HSE06 gives a regular C-C bond with added 2 H near the interface of SiO2 on the polar faces of 4H-SiC (model 4) (1.1 Å into the 4H-SiC from interface 1, the Si face, (0001), of 4H-SiC against SiO2) (remark: one site in one model) a net spin moment (charge state -1) of 1 μB and a largest Hirshfeld spin of one atom, on C (charge state -1) of 0.54 μB.